Simulation summary

When substitutional Ni on the Al site at the Σ5(310)[001] symmetric tilt grain boundary of CsCl-type RuAl (solute coverage of 1.18 nm⁻²) is calculated with PBEsol (remark: not checked against measurements), the ΔE_seg, most stable site, referenced to the like site in bulk RuAl (negative for binding) is -0.58 eV.